formula; symmetry; functional; remark; phonon-limited basal-plane resistivity at 300 K [μΩ-cm]; e-ph resistivity at 300 K (I ∥ c) [μΩ-cm]; electron-phonon interaction constant lambda; electronic mean free path at T = 300 K [nm]
HfCoP; P-62m, #189; DFT-r2SCAN; doubtful; 162.8; 159.7; 0.433; 2.092